Simulation summary

Q: What does r2SCAN meta-GGA give for monoclinic ordered W0.75Mo0.25 (P2/m)?
A: The states at the Fermi level is 0.42 per eV per atom.